Calculated properties

additional Br atom in a-Ti37Al27C36, mean of the values at each cell's most stable position by r2SCAN (remark: a most stable site has a host atom moved to another place, and a lower one may have been missed; a learned potential made the glass) => bromine–host closest-approach distance 2.51 Å, first-shell coordination number of Br 5.3